## orthorhombic Bi1 In1 Ti1 [Ima2, no. 46]
r2SCAN results
worst-axis resistivity scaling figure of merit ρ$_0$ × λ: 28.0 ×10⁻¹⁶ Ω m²

## rhombohedral Ba1 Cu1 Ni2 [R3m, no. 160]
r2SCAN results
worst-axis resistivity scaling figure of merit ρ$_0$ × λ: 48.0 ×10⁻¹⁶ Ω m²
current spin polarisation P: 44 %

## tetragonal Mg6 Sc1 Y1 [P4/mmm, no. 123]
r2SCAN results
worst-axis resistivity scaling figure of merit ρ$_0$ × λ: 18.1 ×10⁻¹⁶ Ω m²

## monoclinic Co4 In1 Y4 [C2/m, no. 12]
r2SCAN results
worst-axis resistivity scaling figure of merit ρ$_0$ × λ: 61.9 ×10⁻¹⁶ Ω m²

## tetragonal Sc2 Si2 W1 [P4/mbm, no. 127]
r2SCAN results
worst-axis resistivity scaling figure of merit ρ$_0$ × λ: 19.8 ×10⁻¹⁶ Ω m²

## monoclinic Mn1 Te3 Y1 [P2$_1$/m, no. 11]
r2SCAN+rVV10 results
worst-axis resistivity scaling figure of merit ρ$_0$ × λ: 79.0 ×10⁻¹⁶ Ω m²
current spin polarisation P: 91 %

## tetragonal Al1 Zn3 Zr12 [P4/mmm, no. 123]
r2SCAN results
worst-axis resistivity scaling figure of merit ρ$_0$ × λ: 16.7 ×10⁻¹⁶ Ω m²

## HfZrC [C2/m]
r2SCAN results
worst-axis resistivity scaling figure of merit ρ$_0$ × λ: 21.2 ×10⁻¹⁶ Ω m²